Simulation summary

* PdPt$_{5}$Ta$_{4}$ in Amm2, no. 38: DFT-LDA (remark: doubtful: it includes the strain energy of another functional's geometry) mixing enthalpy with respect to I4/mmm Ta$_{2}$Pd$_{3}$ and I4/mmm Ta$_{2}$Pt$_{3}$ -15.62 meV atom⁻¹